DFT results

Within r²SCAN, the (001) face of FeGa5 (I4/mcm) (half a plane of Ga termination above 2 Ga) is found to have an isotropic surface stress f (tensile positive) of 1.0 N/m.
Within r²SCAN, the (101) face of rutile VO2 (O termination above V) is found to have an isotropic surface stress f (tensile positive) of -0.4 N/m.
The (0001) face of CaZnGe (P6_3/mmc) (half a plane of Ca termination above ZnGe) was studied in r²SCAN, where its isotropic surface stress f (tensile positive) equals -0.5 N/m.
Within r²SCAN, the (001) face of SrFe2P2 (I4/mmm) (half a plane of Sr termination above P) is found to have an isotropic surface stress f (tensile positive) of 0.3 N/m.